Calculated properties

GGA-PBEsol run on Si2GeSn [Pmm2], +2.25% biaxial strain in the (001) plane finished: VRH shear modulus G = 42.71 GPa, isotropic Young's modulus in the Voigt–Reuss–Hill (VRH) scheme = 104.3 GPa, elastic strain energy = 8.423 meV per atom, ⟨σ∥⟩ (tension positive) = 2.475 GPa, Poisson's ratio from the Hill-averaged bulk and shear moduli = 0.222, polycrystalline P-wave velocity = 5.331 km/s
GGA-PBEsol run on Ca₂AsCl [R3̄m, no. 166] finished: C13 = 20.80 GPa, C33 = 49.19 GPa, C44 = 19.33 GPa, Poisson's ratio from the Hill-averaged bulk and shear moduli = 0.256, polycrystalline P-wave velocity = 4.545 km/s, polycrystalline shear wave velocity = 2.602 km/s